r²SCAN+rVV10//rev-vdW-DF2 gives the reaction CH3OH* → CH3O* + H* on Si-terminated IrSi(011) (axes b < a < c) (remark: the same calculation in rev-vdW-DF2 missed its lab check) an activation energy (Ea) relative to the adsorbed reactant state of 0.19 eV and an apparent activation barrier, referenced to the gas-phase reactant of -1.00 eV.

RPBE//rev-vdW-DF2 gives the H-transfer step from adsorbed IrH(PF3) to the Ir(111) surface, IrH(PF3)* → Ir(PF3)* + H* an activation energy (Ea) relative to the adsorbed reactant state of 0.40 eV.

RPBE//rev-vdW-DF2 predicts that the reaction SiCl2F2* → SiCl2F* + F* on Si-terminated NiSi2(111) (remark: DFT didn't follow the whole path; the reactant is unbound in this method, so this means little) has an activation energy (Ea) relative to the adsorbed reactant state of 1.20 eV.

r²SCAN+rVV10//rev-vdW-DF2 gives the Br-transfer step from adsorbed Al(CH3)Br to the Mo(110) surface, Al(CH3)Br* → Al(CH3)* + Br* (remark: the same calculation in rev-vdW-DF2 missed its lab check; a bond is so stretched that an adsorbate may be little more than its pieces) an activation energy (Ea) relative to the adsorbed reactant state of 0.01 eV.

optB88-vdW//rev-vdW-DF2 predicts that SiClCH2CHCH2* → CH2CHCH2* + SiCl* on Ni/Si-terminated NiSi(111) (remark: the same calculation in rev-vdW-DF2 missed its lab check; the surface itself rearranges) has an activation energy (Ea) relative to the adsorbed reactant state of 0.97 eV.

rev-vdW-DF2 predicts that the reaction RuO(tmm)* → RuO* + tmm* on Ru(0001) (tmm: trimethylenemethane) (remark: this method missed its lab check) has an activation energy (Ea) relative to the adsorbed reactant state of 0.72 eV.

optB88-vdW//rev-vdW-DF2 predicts that the reaction SiH3OC(CH3)(CHC(CH3)(O))* → SiH2OC(CH3)(CHC(CH3)(O))* + H* on Sc/Si-terminated ScSi(010) (axes c < a < b) (remark: the same calculation in rev-vdW-DF2 missed its lab check; the program warned about an electronic state; a lower, chelated state may have been missed; it probably has a faster way to split) has an activation energy (Ea) relative to the adsorbed reactant state of 0.41 eV.

optB88-vdW//rev-vdW-DF2 predicts that Al(CH3)ClI(a) → Al(CH3)Cl(a) + I(a) on the Al-terminated (001) face of θ-CuAl2 (remark: the same calculation in rev-vdW-DF2 missed its lab check) has an activation energy (Ea) relative to the adsorbed reactant state of 0.20 eV and an apparent activation barrier, referenced to the gas-phase reactant of -1.71 eV.